- La₂OS₂ [Pnma], at a temperature of 300 K: r2SCAN meta-GGA median free path (heat carriers) 29 nm, median speed (heat carriers) 2.2 km/s, median lifetime (heat carriers) 13 ps
- iron niobium sulfide FeNbS₅ [P2₁/m], at a temperature of 600 K: r2SCAN+rVV10 median free path (heat carriers) 14 nm, median speed (heat carriers) 2.3 km/s, median lifetime (heat carriers) 5.6 ps
- defect chalcopyrite HgGa₂Te₄, at a temperature of 300 K: r2SCAN+rVV10 median free path (heat carriers) 76 nm, median speed (heat carriers) 1.5 km/s, median lifetime (heat carriers) 40 ps
- NiCo(TeO3)2 [C2], at 300 K: r2SCAN+U median free path (heat carriers) 22 nm, median speed (heat carriers) 2.2 km/s, median lifetime (heat carriers) 9.2 ps